DFT results

## AlGa<sub>6</sub>Ba<sub>12</sub> (C2/m)
r2SCAN results
V/N: 43 Å^3/atom

## Cs2Sc2US6 (C2/m)
r²SCAN+rVV10 results
V/N: 29 Å^3/atom